Formula & Space group & System & Theory & Computed widest gap near the Fermi level [eV] & Computed gap between filled and empty levels [eV] & Net spin moment of the cell [μB] & Largest spin moment on one atom [μB] \\
\hline
NbV$_{2}$Al & #225 & titanium atom occupying a niobium lattice site (Ti$_{Nb}$), 1-in-8 replacement & HSE06 & 1.196 & 0.000 & 0.996 & 2.407 \\